HISS predicts that the (10-10) surface plane of Ba2CuZn in P63/mmc (11.6 Å film) (remark: doubtful: it includes the strain energy of another functional's geometry) has a surface energy γ of 0.54 J/m2.